Calculated properties

a learned potential, which relaxed it where DFT didn't gives B7Se2 (space group C2) a volume after relaxation with a machine-learning potential only of 10.85 Å³ per atom, a ML-potential formation energy at its own relaxed geometry of -0.121 eV/atom and an E_hull (ML potential only, no DFT relaxation) of 19 meV per atom. a learned potential, which relaxed it where DFT didn't predicts that Sc16Ge6Si7 (space group P-4) has a volume after relaxation with a machine-learning potential only of 19.42 Å³ per atom, a ML-potential formation energy at its own relaxed geometry of -0.697 eV/atom and an E_hull (ML potential only, no DFT relaxation) of 157 meV per atom. a learned potential, which relaxed it where DFT didn't gives Cs3NiO6 (space group P-1) a volume after relaxation with a machine-learning potential only of 23.59 Å³ per atom, a ML-potential formation energy at its own relaxed geometry of -1.064 eV/atom and an E_hull (ML potential only, no DFT relaxation) of 54 meV per atom. a learned potential, which relaxed it where DFT didn't predicts that Cs3Mn2F9 (space group C2) has a volume after relaxation with a machine-learning potential only of 18.51 Å³ per atom, a ML-potential formation energy at its own relaxed geometry of -2.907 eV/atom and an E_hull (ML potential only, no DFT relaxation) of 58 meV per atom. a learned potential, which relaxed it where DFT didn't gives Ti6Ta4N5 (space group Amm2) a volume after relaxation with a machine-learning potential only of 12.51 Å³ per atom, a ML-potential formation energy at its own relaxed geometry of -1.170 eV/atom and an E_hull (ML potential only, no DFT relaxation) of 84 meV per atom. the learned potential PET-MAD, at its own relaxed structure and not DFT's predicts that monocalcium aluminate (CaAl2O4) (space group Fd-3m) has a volume after relaxation with a machine-learning potential only of 10.75 Å³ per atom, a ML-potential formation energy at its own relaxed geometry of -3.185 eV/atom and an E_hull (ML potential only, no DFT relaxation) of 136 meV per atom. the learned potential PET-MAD, at its own relaxed structure and not DFT's predicts that LiBeH3 (space group Im-3) has a volume after relaxation with a machine-learning potential only of 6.24 Å³ per atom, a ML-potential formation energy at its own relaxed geometry of -0.155 eV/atom and an E_hull (ML potential only, no DFT relaxation) of 124 meV per atom. a learned potential, which relaxed it where DFT didn't gives KCu4As2 (space group Pnma) a volume after relaxation with a machine-learning potential only of 18.97 Å³ per atom, a ML-potential formation energy at its own relaxed geometry of -0.097 eV/atom and an E_hull (ML potential only, no DFT relaxation) of 115 meV per atom. the learned potential PET-OMATPES, at its own relaxed structure and not DFT's predicts that MnPaF6 (space group Fm-3m) has a volume after relaxation with a machine-learning potential only of 19.76 Å³ per atom, a ML-potential formation energy at its own relaxed geometry of -3.660 eV/atom and an E_hull (ML potential only, no DFT relaxation) of 39 meV per atom. the learned potential PET-MAD, at its own relaxed structure and not DFT's predicts that KBa2TiO4F (space group I4/mcm) has a volume after relaxation with a machine-learning potential only of 17.76 Å³ per atom, a ML-potential formation energy at its own relaxed geometry of -3.200 eV/atom and an E_hull (ML potential only, no DFT relaxation) of 29 meV per atom. a learned potential, which relaxed it where DFT didn't predicts that LaMgAl2 (space group P-3m1) has a volume after relaxation with a machine-learning potential only of 25.09 Å³ per atom, a ML-potential formation energy at its own relaxed geometry of -0.209 eV/atom and an E_hull (ML potential only, no DFT relaxation) of 194 meV per atom. a learned potential, which relaxed it where DFT didn't gives RbNa3Pt2C4 (space group P21/m) a volume after relaxation with a machine-learning potential only of 19.73 Å³ per atom, a ML-potential formation energy at its own relaxed geometry of -0.032 eV/atom and an E_hull (ML potential only, no DFT relaxation) of 63 meV per atom. the learned potential PET-MAD, at its own relaxed structure and not DFT's gives Ir4InS2 (space group R-3m) a volume after relaxation with a machine-learning potential only of 16.01 Å³ per atom, a ML-potential formation energy at its own relaxed geometry of -0.107 eV/atom and an E_hull (ML potential only, no DFT relaxation) of 238 meV per atom. a learned potential, which relaxed it where DFT didn't gives Bi2Ti3Si2O13 (space group P1) a volume after relaxation with a machine-learning potential only of 12.42 Å³ per atom, a ML-potential formation energy at its own relaxed geometry of -2.662 eV/atom and an E_hull (ML potential only, no DFT relaxation) of 85 meV per atom. a learned potential, which relaxed it where DFT didn't gives TiNbN2 (space group R-3m) a volume after relaxation with a machine-learning potential only of 9.95 Å³ per atom, a ML-potential formation energy at its own relaxed geometry of -1.460 eV/atom and an E_hull (ML potential only, no DFT relaxation) of 76 meV per atom. the learned potential PET-OMATPES, at its own relaxed structure and not DFT's gives CsV3Bi4Sb (space group P6/mmm) a volume after relaxation with a machine-learning potential only of 30.52 Å³ per atom, a ML-potential formation energy at its own relaxed geometry of -0.217 eV/atom and an E_hull (ML potential only, no DFT relaxation) of 35 meV per atom.